Simulation summary

With DFT-r2SCAN, we obtain for Y24Al7RhO48 [P1, No. 1] a volumetric mass density of 5.05 g/cm³, an energy above the convex hull of competing phases of 43 meV/atom and a cohesive energy of 6.96 eV per atom.
Calculations on MnSn(BO3)2 [R-3, No. 148] with r²SCAN+U (on a learned potential's structures, which DFT didn't relax again where its forces were small, with any size correction from that potential's own relaxations) yield a lowest energy barrier for long-range migration of interstitial Cu of 0.208 eV.
Calculations on Dy2S3 [Pnma] with DFT-r2SCAN yield a formation energy of -2.4 eV per atom.
With DFT-r2SCAN, we obtain for Hf3Co [Cmcm, No. 63] (remark: the magnetic order is undecided) a maximum local magnetic moment of 0.87 μ_B, a magnetisation μ0M of 0.00 T, an absolute value of the spin polarization at EF of 0.00 % and a lowest energy among non-FM spin configurations, referenced to FM of -29 meV per magnetic atom.
Calculations on the (011) surface plane of NiPdSi2 [P2_1/m, No. 11] (NM calculation) with DFT-r2SCAN yield a surface formation energy of 1.4 J/m^2.
With DFT-r2SCAN, we obtain for scheelite-type CaWO4 an incompressibility of 84 GPa. Experimentally, it has a bulk modulus of 77.28 GPa (tetragonal, 295 K, Hill average of measured adiabatic single-crystal elastic constants).
With r²SCAN+U, we obtain for Cu2Ge3O8 [C2/m, No. 12] a net spin moment of 0.0 μB/atom.
With DFT-r2SCAN, we obtain for MnFeGa [P6_3/mmc, No. 194] a formation energy of -0.1 eV per atom.
With r²SCAN+rVV10, we obtain for the (10-2) surface plane of Ag2CdS2 [P2_1/c, No. 14] (remark: perhaps lowered by a distortion) a surface formation energy of 0.4 J/m^2.
Calculations on MgIn2SnN4 [I-42m, No. 121] with DFT-HSE06 yield a calculated electronic band gap of 1.3 eV.
Calculations on Nb3Sb2Te5 [I-43m] with DFT-r2SCAN yield a minimum site-exchange energy of two unlike atoms of -0.05 eV.
Calculations on V3MoO6 [R3, No. 146] with r²SCAN+U+rVV10 yield an incompressibility of 220 GPa.
With the study of adsorption in HSE06 (starting from r²SCAN's structures), we obtain for the (100) surface of AgAuS [P21/m] an O adsorption energy (HSE06) of 2.79 eV, a S adsorption energy (HSE06) of 1.12 eV and a HSE06 adsorption energy difference ΔE_O* − ΔE_S* of 1.66 eV.
Calculations on LaIrO4 [P2_1/c, No. 14] with DFT-r2SCAN (remark: the magnetic order is undecided) yield a maximum local magnetic moment of 0.80 μ_B, a magnetisation μ0M of 0.00 T, an absolute value of the spin polarization at EF of 0.00 % and a lowest energy among non-FM spin configurations, referenced to FM of -1 meV per magnetic atom.
With the study of doping limits (r²SCAN, against HSE06's band edges), we obtain for Li2TiO3 [C2/c] an n-type doping limit below the CBM of -0.21 eV.
Calculations on the (112) surface of HfCu2 [I4/mmm] with DFT-r2SCAN yield a surface formation energy of 2.0 J/m^2.